| compound | symmetry | case | method | remark | result |
|---|---|---|---|---|---|
| tetragonal calcium palladium copper phosphide Ca₂Pd₂Cu₄P₅ | I4/mmm, tetragonal | neutral vacancy on the Ca sublattice (V_Ca), 26-atom supercell | rev-vdW-DF2 | - | density of electronic states g(E) within roughly 0.4 eV on either side of the Fermi level 0.357 states/eV per atom |
| CsYbS2 | P63/mmc | Br substituting for S, 1 in 16 | HSE06 hybrid DFT | - | density of electronic states g(E) within roughly 0.4 eV on either side of the Fermi level 0.579 states/eV per atom |
| trigonal rubidium magnesium chromium fluoride RbMgCrF₆ | P312, trigonal | (112̄0)-oriented surface, film thickness 10.5 Å | r2SCAN meta-GGA | - | surface formation energy 0.72 J m-2 |
| V2TiMoO8 | Cmm2 | (100) surface, 9.7 Å film | r2SCAN meta-GGA | - | workfunction 5.49 eV |
| K2CoV2O7 | P-421m | F substituting for O (next to 2 V), 1 in 14 | r2SCAN meta-GGA | - | cell parameter a 8.450 Å; c lattice constant 5.604 Å; average of the 2 shortest interatomic distances from the doping site 1.912 Å; relative change in mean atomic volume 1.212 % |
| trigonal strontium magnesium phosphide SrMg₅P₄ | P3̄m1, trigonal | neutral vacancy on the P sublattice (V_P) (7-fold site), 40-atom supercell | DFT-LDA | doubtful: the moment doesn't fit the electron count, so bands are partly filled on this k-mesh | calculated maximum gap around the Fermi energy 0.663 eV; calculated energy gap between occupied and unoccupied states 0.000 eV |
| rhombohedral Zn-Al-Ga compound Zn₃Al₄Ga | R3̄m, rhombohedral | - | HISS | - | bulk modulus B 82 GPa |
| tetragonal ordered ZnS₀.₂₅Se₀.₂₅Te₀.₅ | I4̄2m, tetragonal | - | DFT (PBEsol) | - | effective mass of electrons 0.10 m0 |
| rhombohedral ordered Hg₀.₅Zn₀.₅S₀.₅Se₀.₅ | R3m, rhombohedral | (112̄0)-oriented surface, film thickness 8.1 Å | r2SCAN+D3(BJ) | doubtful: it includes the strain energy of another functional's geometry | surface formation energy 0.32 J m-2 |
| triclinic manganese tantalum fluoride MnTa₂F₁₂ | P1̄, triclinic | two-dimensional crystal, 1L | HSEsol | - | electron affinity (EA) 3.59 eV |
| In3Ga5N8 | Cm | neutral Ga vacancy (site 3 of 3), 32-atom cell | r2SCAN meta-GGA | - | calculated energy gap between occupied and unoccupied states 0.188 eV; calculated maximum gap around the Fermi energy 0.204 eV |
| tetragonal Hf-Pt-Cu compound HfPt₂Cu | I4/mmm, tetragonal | (100)-oriented surface, film thickness 5.9 Å | HSE06 hybrid DFT | doubtful: it includes the strain energy of another functional's geometry | surface formation energy 2.36 J m-2 |
| monoclinic rubidium beryllium iodide RbBeI₃ | C2/m, monoclinic | (001)-oriented surface, film thickness 12.0 Å | PET-OMAD-S (machine-learned potential) | - | surface formation energy 0.03 J m-2 |
| tetragonal Mo-Co-Ni compound Mo₂CoNi | I4/mmm, tetragonal | neutral Mo antisite on the Co site (Mo_Co), 32-atom supercell | r2SCAN meta-GGA | - | density of electronic states g(E) within roughly 0.4 eV on either side of the Fermi level 0.692 states/eV per atom; spin polarisation in the vicinity of the Fermi level 16.47 %; largest single-site spin moment (m_max) 1.459 Bohr magnetons |
| RhPt2Ga2 | P-3m1 | - | PET-OMat-S (machine-learned potential) | without LO-TO splitting | maximum zone-center phonon frequency (no LO-TO splitting) 219 cm^-1 |
| Ti3Ta3Ge4 | Amm2 | - | PET-OMat-S (machine-learned potential) | - | Hill-averaged shear modulus G_H 91.71 GPa; Young's modulus (Voigt–Reuss–Hill average) 231.5 GPa; Poisson's ratio (Hill) 0.262; isotropic aggregate V_P 5.361 km s⁻¹; transverse sound velocity v_t of the polycrystalline aggregate 3.044 km s⁻¹; elastic Debye temperature θ_D 396.6 K |